Within PBEsol, Hg<sub>4</sub>SSe<sub>2</sub>Te (space group Pmm2) is found to have an energy of formation of -0.18 eV/atom.

CsTaN<sub>2</sub> (space group I-42d) was studied in LAK, where its energy of formation equals -1.22 eV/atom.

FrK<sub>2</sub>I<sub>2</sub>Br (space group Cm) was studied in rSCAN (remark: doubtful: it includes the strain energy of another functional's geometry), where its energy of formation equals -1.84 eV/atom.

TaRuAl (space group P-62m) was studied in r2SCAN, where its energy of formation equals -0.50 eV/atom.

TaNbW6 (space group Cmmm) was studied in HSE06 (remark: doubtful: it includes the strain energy of another functional's geometry), where its energy of formation equals -0.08 eV/atom.

Sc<sub>2</sub>InAlN<sub>4</sub> (space group P2/m) was studied in PBEsol, where its energy of formation equals -1.26 eV/atom.

ZrAlSe (space group P4/nmm) was studied in HSE06 (remark: doubtful: it includes the strain energy of another functional's geometry), where its energy of formation equals -0.98 eV/atom.

YZr<sub>2</sub>Pt<sub>2</sub>Rh (space group I4mm) was studied in rev-vdW-DF2 (remark: doubtful: it includes the strain energy of another functional's geometry), where its energy of formation equals -0.99 eV/atom.